DFT results

Compound & Symmetry & Method & Remark & Result \\
\hline
Ta2GeC & R3m & PET-OMat-S (machine-learned potential) & - & K$_0$ 212 GPa \\
In2CO & R-3m & GGA-PBEsol & without LO-TO splitting & highest-frequency Γ mode without LO–TO splitting 527 cm⁻¹ \\